We ran r2SCAN meta-GGA on InP (F-43m) with As on 3.12% of the P sites (6.1×10²⁰ cm⁻³) (periodic array of neutral dopants, at the undoped r2SCAN+rVV10 lattice) (remark: not checked against measurements) and found that its mean linear lattice strain if the cell were freed is 0.101 %, its linear lattice strain per dopant density is 1.65 Å³ and its calculated change in the band gap from the dopants' lattice strain alone is -0.018 eV.

When Cd-substituted Si (Fd-3m, dopant site fraction 3.12%, dopant density 1.5×10²¹ cm⁻³) (periodic dopants in charge state q = 0, undoped lattice parameters from r2SCAN) is calculated with r2SCAN meta-GGA, the mean linear lattice strain if the cell were freed is 0.481 % and the linear lattice strain per dopant density is 3.11 Å³.

We ran r2SCAN meta-GGA on BAs (F-43m) with Mg on 6.25% of the B sites (2.3×10²¹ cm⁻³) (periodic array of neutral dopants, at the undoped r2SCAN lattice) (remark: not checked against measurements) and found that its mean linear lattice strain if the cell were freed is 1.496 %, its linear lattice strain per dopant density is 6.55 Å³ and its calculated change in the band gap from the dopants' lattice strain alone is 0.047 eV.

We ran r2SCAN meta-GGA on heavily Mg-doped InAlP2 (P-4m2) with 6.25% substitution on the In sublattice (6.8×10²⁰ cm⁻³) (neutral dopants arranged periodically in an ordered alloy, cell fixed to the undoped r2SCAN cell) (remark: not checked against measurements) and found that its mean linear lattice strain if the cell were freed is -0.059 %, its lattice strain along c if the cell were freed is 0.326 %, its lattice strain perpendicular to c if the cell were freed is -0.251 %, its linear lattice strain per dopant density is -0.87 Å³ and its calculated change in the band gap from the dopants' lattice strain alone is -0.023 eV.

We ran r2SCAN meta-GGA on InGaZnO4:S (R3m, 2.78% substitution on the O site, [S] = 1.4×10²¹ cm⁻³) (crystal with Ga and Zn in separate layers, periodic array of neutral dopants, site beside 1 Ga and 3 Zn, at the undoped r2SCAN lattice, site symmetry m) (remark: not checked against measurements; another form is close in energy, and other methods may prefer it) and found that its mean linear lattice strain if the cell were freed is 0.535 %, its lattice strain along c if the cell were freed is 0.919 %, its lattice strain perpendicular to c if the cell were freed is 0.343 %, its linear lattice strain per dopant density is 3.92 Å³ and its calculated change in the band gap from the dopants' lattice strain alone is -0.072 eV.

When heavily Te-doped GaAlAs2 (P-4m2) with 3.12% substitution on the As sublattice (6.8×10²⁰ cm⁻³) (neutral dopants arranged periodically in an ordered alloy, cell fixed to the undoped r2SCAN cell) is calculated with r2SCAN meta-GGA (remark: not checked against measurements; rough, as the carriers share unlike valleys), the mean linear lattice strain if the cell were freed is 0.361 %, the lattice strain along c if the cell were freed is 0.405 %, the lattice strain perpendicular to c if the cell were freed is 0.339 %, the linear lattice strain per dopant density is 5.28 Å³ and the calculated change in the band gap from the dopants' lattice strain alone is -0.036 eV.

We ran r2SCAN+rVV10 on 2H-MoS2 (P63/mmc) substitutionally doped with selenium to 3.7×10²⁰ cm⁻³ (1% of the sulfur sites) (bulk layered structure, superlattice of neutral dopant atoms, dopant-free r2SCAN+rVV10 cell parameters) (remark: not checked against measurements) and found that its mean linear lattice strain if the cell were freed is 0.054 %, its lattice strain along c if the cell were freed is 0.086 %, its lattice strain perpendicular to c if the cell were freed is 0.038 %, its linear lattice strain per dopant density is 1.47 Å³ and its calculated change in the band gap from the dopants' lattice strain alone is 0.004 eV.

We ran r2SCAN meta-GGA on substitutionally Hf-doped MgZnO2 (Pmc21, 6.25% of Mg sites, 1.3×10²¹ cm⁻³) (neutral dopants arranged periodically in an ordered alloy, cell fixed to the undoped r2SCAN cell) (remark: not checked against measurements) and found that its mean linear lattice strain if the cell were freed is 0.692 %, its lattice strain along a if the cell were freed is 0.885 %, its lattice strain along b if the cell were freed is 0.649 %, its lattice strain along c if the cell were freed is 0.543 %, its linear lattice strain per dopant density is 5.23 Å³ and its calculated change in the band gap from the dopants' lattice strain alone is -0.060 eV.